Computed values

Within r²SCAN, MnTaN (space group P4/nmm, no. 129) is found to have a largest atomic magnetic moment of 2.92 Bohr magnetons, a saturation magnetization of 0.00 T, an absolute value of the spin polarization at EF of 0.0 % and a magnetic energy difference ΔE = E_other − EFM (lowest-energy other order) of -72.4 meV per magnetic atom.
Ac2CoInO6 (space group Fm-3m, no. 225) (no spin) was studied in r²SCAN+U, where its average volume per atom equals 12.8 Å^3/atom.
Within r²SCAN+U, CrRuF7 (space group P-1, no. 2) is found to have a calculated density of 4.36 g/cm3 and an energy relative to competing phases of 55 meV atom⁻¹.
Within r²SCAN+rVV10, Ca3Ge2O4Te3 (space group R3m, no. 160) is found to have a calculated density of 4.78 g/cm3, an energy relative to competing phases of 52 meV atom⁻¹ and an E_coh per atom of 4.75 eV per atom.
Within r²SCAN+U, BaCrSi2O6 (space group I4/mmm, no. 139) is found to have a calculated lowest direct bandgap of 2.97 eV.
trirutile CrTa2O6 (space group P42/mnm, no. 136) was studied in GGA-PBE, where its heat of formation equals -2.52 eV per atom.
Within GGA-PBE, VMnB (space group Cmcm, no. 63) is found to have a largest atomic magnetic moment of 0.76 Bohr magnetons, a saturation magnetization of 0.00 T, an absolute value of the spin polarization at EF of 0.0 % and a magnetic energy difference ΔE = E_other − EFM (lowest-energy other order) of -1.3 meV per magnetic atom.
Within r²SCAN, BaCo2Si2 (space group I4/mmm, no. 139) is found to have a bulk modulus B0 of 78 GPa.
Within r²SCAN+rVV10, Cs3Ag2Te6 (space group I4/mmm, no. 139) (no spin) is found to have a heat of formation of -0.64 eV per atom.
K2PdBi2 (space group Cmcm, no. 63) was studied in r²SCAN+rVV10, where its heat of formation equals -0.46 eV per atom.
In6SCl4 (space group P4/mnc, no. 128) was studied in r²SCAN+rVV10, where its average volume per atom equals 27.4 Å^3/atom.
Eu2HBr4 (space group R-3m, no. 166) was studied in r²SCAN, where its heat of formation equals -1.97 eV per atom.
Within r²SCAN, strontium digallide (SrGa2) (space group P6/mmm, no. 191) is found to have a magnetization M of 0.00 μB/atom.
TlMg2Br6 (space group P-1, no. 2) was studied in r²SCAN+rVV10, where its calculated bandgap energy equals 1.69 eV.
chromium(II,III) fluoride (Cr2F5) (space group C2/c, no. 15) was studied in r²SCAN, where its calculated density equals 3.71 g/cm3 and its E_coh per atom equals 4.55 eV per atom.
Within r²SCAN, PbPtF6 (space group R-3, no. 148) is found to have a magnetization M of 0.00 μB/atom.
Mn2Co2N (space group P4/mmm, no. 123) was studied in r²SCAN, where its average volume per atom equals 11.4 Å^3/atom.
lithium nitridoferrate(II) (Li4FeN2) (space group Immm, no. 71) was studied in r²SCAN, where its average volume per atom equals 12.4 Å^3/atom.
LiNiAs (space group P63/mmc, no. 194) was studied in GGA-PBE, where its average volume per atom equals 14.5 Å^3/atom.
Within r²SCAN+U, CsHgCoF6 (space group I-4m2) is found to have a heat of formation of -2.16 eV per atom.
When Hg2SnSe4 (I-4) is measured, the density is 7.03 g/cm³ (thiogallate (defect chalcopyrite)). Within GGA-PBE, defect chalcopyrite Hg2SnSe4 is found to have a calculated density of 6.60 g/cm3, an energy relative to competing phases of 0 meV atom⁻¹ and an E_coh per atom of 2.27 eV per atom.
ilmenite-type MgMnO3 was studied in r²SCAN, where its calculated density equals 4.39 g/cm3, its energy relative to competing phases equals -15 meV atom⁻¹ and its E_coh per atom equals 5.15 eV per atom.
Li3CaVN3 (space group R-3, no. 148) was studied in HSE, where its calculated bandgap energy equals 3.64 eV.
Ca3CrN3 (space group Cmcm, no. 63) was studied in HSE, where its calculated lowest direct bandgap equals 1.71 eV.
Within r²SCAN+rVV10, NaPt2Be (space group P63/mmc, no. 194) is found to have a magnetization M of 0.00 μB/atom.
Within r²SCAN, Mn2Co2RhAs (space group P-3m1, no. 164) is found to have a largest atomic magnetic moment of 3.50 Bohr magnetons, a saturation magnetization of 1.55 T, an absolute value of the spin polarization at EF of 100 % and a magnetic energy difference ΔE = E_other − EFM (lowest-energy other order) of 114 meV per magnetic atom.
CsSrF3 (space group Pnma) was studied in HSE, where its calculated bandgap energy equals 8.48 eV.
When NaF (Fm-3m) is measured, the density is 2.79 g/cm³ (villiaumite, cubic) and the cohesive energy is 181.8 kcal/mol. Within r²SCAN, B1 sodium fluoride is found to have a calculated density of 2.88 g/cm3, an energy relative to competing phases of -639 meV atom⁻¹ and an E_coh per atom of 3.93 eV per atom.
Within r²SCAN, Mn2RuPd3Pt6 (space group P-3m1, no. 164) is found to have a calculated density of 15.71 g/cm3, an energy relative to competing phases of 40 meV atom⁻¹, an E_coh per atom of 5.23 eV per atom and a DOS at the Fermi level of 0.70 per eV per atom.
S2O2Cl5 (space group R3, no. 146) was studied in r²SCAN+rVV10, where its heat of formation equals -0.55 eV per atom.
NbS2Cl2 (space group C2/m, no. 12) was studied in HSE, where its calculated lowest direct bandgap equals 2.43 eV.
Within r²SCAN+rVV10, Rb2Nb2P2S11 (space group P21/m, no. 11) is found to have a magnetization M of 0.00 μB/atom.